First-principles data

Within rev-vdW-DF2, IrF2 adsorbed on Ir(211) precovered with 3.7 N per nm² (1.09 nm² cell) (remark: an adsorbed state may be short-lived) is found to have a shortest Ir(adsorbate)–Ir(surface) bond length of 2.54 Å, a shortest adsorbate-to-substrate F–Ir bond distance of 2.19 Å and a maximum Ir–F bond distance in the adsorbate of 2.10 Å.